DFT results

Calculations on Nb4RuSb4 [I4/m] with PBEsol yield a density of 8.61 g cm⁻³ and a density of states at the Fermi level of 0.68 per eV per atom. Calculations on YNb7Zn2 [P4/mmm, tetragonal] with r²SCAN with the coupling to phonons yield a γ (r2SCAN) of 91.83 mJ/(mol K²).